Calculated properties

Pb replacing Mo (next to 6 Mo and 2 Ta) in TaMo$_8$ (I4/mmm) (1/24 substitution) was studied in HSE06, where its density of states within about 0.4 eV of the Fermi energy equals 0.457 states/eV per atom.
Within PBEsol, Sc replacing Al in Pt$_3$Al (P4/mbm) (1/8 substitution) is found to have a density of states within about 0.4 eV of the Fermi energy of 0.567 states/eV per atom.